DFT results

At the DFT-r2SCAN level, monoclinic La$_2$Ti$_2$O$_7$ shows a static permittivity of 61. Experiment gives it a static permittivity of 60 (perovskite layer, ceramic).

At the r2SCAN+U and HSE06 level, Ce$_2$SeF$_4$ (R-3m) shows a static permittivity of 18.

According to DFT-r2SCAN, LaBiAl$_2$O$_6$ (Imm2) has a static permittivity of 55.

According to DFT-r2SCAN, Sr4CaO5 (I4/m) has a static permittivity of 19.

At the DFT-r2SCAN level, Ba4InSbO8 (Cmmm) shows a static permittivity of 19.

According to r2SCAN and r2SCAN+rVV10, Cs$_2$SiP$_2$ (Ibam) has a static permittivity of 9.

At the DFT-r2SCAN level, rhombohedral Ba$_2$BiTaO$_6$ shows a static permittivity of 116.

At the r2SCAN+U+rVV10 and HSE06 level, NH$_4$FeBr$_3$ (P1) shows a static permittivity of 8.

According to DFT-r2SCAN, antifluorite K$_2$O has a static permittivity of 8. Measurements on it find a static permittivity of 16 (at 450 MHz).

According to r2SCAN+U and HSE06, SrCoRuO$_6$ (P312) has a static permittivity of 14.

At the DFT-r2SCAN level, TlCd(NO2)3 (R3) shows a static permittivity of 11.

At the DFT-r2SCAN level, CuGaSnS$_4$ (I-4) shows a static permittivity of 10.